Computed values

Cu₂AgAsTe₃S (Cm) by GGA-PBEsol → ΔH_f -0.03 eV per atom
AlGaInAs₃ (I4mm) by r2SCAN-L → ΔH_f -0.15 eV per atom
BaLiPt (P4/nmm) by SOGGA → ΔH_f -0.46 eV per atom
AuCuCs₂I₆ (I4/mmm) by r²SCAN → ΔH_f -0.99 eV per atom
CaGeBr₆ (Fm-3m) by r²SCAN → ΔH_f -1.08 eV per atom
BiBa₄I₅ (Immm) by PET-OMat-S+D3(BJ) (machine-learned potential) → ΔH_f -1.82 eV per atom
CaLaIrCo (Amm2) by PET-OMat-S (machine-learned potential) → ΔH_f -0.28 eV per atom
CsInMo2O8 (P-3m1) by HSE → ΔH_f -2.04 eV per atom
Al₅Co₄Mn (P4/mmm) by GGA-PBEsol → ΔH_f -0.55 eV per atom
Cu₃AsTe₄ (Pmn2₁) by PET-MAD-S 1.6 (machine-learned potential) → ΔH_f -0.06 eV per atom
OsV₃Hf₂ (R-3m) by BEEF-vdW (remark: doubtful: it includes the strain energy of another functional's geometry) → ΔH_f -0.36 eV per atom
alpha-PbO2-type stannic oxide (Pbcn) by RPA@r2SCAN → ΔH_f -1.93 eV per atom [measured: SnO2 (tetragonal, P42/mnm): formation enthalpy -580.7 kJ/mol (298 K)]
AlYSc₂N₄ (P4mm) by GGA-PBEsol → ΔH_f -1.67 eV per atom
thallium lead iodide (TlPbI₃) (Pnma) by WC (remark: doubtful: it includes the strain energy of another functional's geometry) → ΔH_f -0.86 eV per atom
In₃GaN₃As (P3m1) by HSE (remark: doubtful: it includes the strain energy of another functional's geometry) → ΔH_f 0.06 eV per atom
SnPb₃Se₄ (I4/mmm) by r²SCAN → ΔH_f -0.61 eV per atom
AlW₅N₆ (P3m1) by SCAN (remark: doubtful: it includes the strain energy of another functional's geometry) → ΔH_f -0.30 eV per atom
In₂B₂Al₃Sb₇ (R3m) by r²SCAN → ΔH_f 0.12 eV per atom
In3GaN3Sb (Amm2) by r²SCAN → ΔH_f 0.09 eV per atom
SnSeTe (P1) by PET-OMat-S (machine-learned potential) (remark: doubtful: it includes the strain energy of another functional's geometry) → ΔH_f -0.20 eV per atom
Pt₆WCr (P-6m2) by HSE → ΔH_f -0.31 eV per atom
TaPd4Au3 (I4/mmm) by PET-OMat-S (machine-learned potential) → ΔH_f -0.28 eV per atom
CaIrPd (Imma) by r²SCAN → ΔH_f -0.59 eV per atom
lithium bismuthate (LiBiO₃) (R3c) by GGA-PBEsol → ΔH_f -1.31 eV per atom
TiNi2Si3 (R3m) by PET-OMat-S (machine-learned potential) → ΔH_f -0.51 eV per atom
SnIn₂Fe₆Sb (P-6m2) by GGA-PBEsol → ΔH_f 0.18 eV per atom
Bi₂ScSb (Cmc2₁) by MACE-MPA-0 (machine-learned potential) (remark: doubtful: it relaxed to a cell whose proportions differ from the given one's by over 8%) → ΔH_f -0.30 eV per atom
Sr2Pd4As3Pb (P-4m2) by LAK (remark: doubtful: it includes the strain energy of another functional's geometry) → ΔH_f -0.63 eV per atom
Ga₄NiCo₂Y (R-3m) by r2SCAN+rVV10 → ΔH_f -0.37 eV per atom
Sn4GeS4Se6 (P3m1) by LDA (remark: doubtful: it includes the strain energy of another functional's geometry) → ΔH_f -0.34 eV per atom
Pb₉Sn₂Si₅ (R3m) by GGA-PBEsol → ΔH_f 0.32 eV per atom
Mg5Pt6Al (Immm) by mBEEF (remark: doubtful: it includes the strain energy of another functional's geometry) → ΔH_f -1.03 eV per atom